Computed values

reaction Cu(hfac)(vtms)(g) + 3/2 [AlI3]2(g) + 7/2 H2(g) → CuAl2(s) + Al(hfac)I2(g) + vtms(g) + 7 HI(g), hfac: hexafluoroacetylacetonate, vtms: vinyltrimethylsilane, SiC5H12; optB88-vdW//rev-vdW-DF2 (remark: this method missed its lab check, putting depositions too far uphill); electronic energy change of the reaction, ΔE 6.02 eV; ΔG at 200 °C with each gas at 1 bar 3.53 eV; ΔG at 300 °C with each gas at 1 bar 3.07 eV; ΔG at 400 °C with each gas at 1 bar 2.62 eV
reaction Mo(CH2CHCH2)Cp(CO)2(g) + 5/2 N2H4(g) → Mo(s) + CH2CCH2(g) + 5 HCN(g) + 2 CO(g) + 11/2 H2(g); optB88-vdW//rev-vdW-DF2 (remark: this method missed its lab check, putting depositions too far uphill); electronic energy change of the reaction, ΔE 8.47 eV; ΔG at 200 °C with each gas at 1 bar -0.18 eV; ΔG at 300 °C with each gas at 1 bar -1.63 eV; ΔG at 400 °C with each gas at 1 bar -3.08 eV